According to GGA-PBEsol, the band of the Ge-O stretch of OH bonded to Ge (mixed with the motion of the slab's own bonds; the lower in wavenumber of 2 such; one mode per cell) at the reacting site after the step Ge-O-H* + Hf(NMe2)4 → Ge-O-Hf(NMe2)3* + HNMe2 (earlier: GeCl4 binds at O-H and loses Cl as HCl, then H2O replaces the grafted group's Cl with OH, releasing HCl (three times)) on hydroxylated α-cristobalite SiO$_{2}$(101) (single silanols, 4.9 OH/nm²) (cell covering 1.6 square nanometres) (remark: not checked against measurements; the product may have lower forms; less sure, as it couples to atoms that were held) has an infrared intensity (per cell, field normal to the surface) of 2.5 km/mol.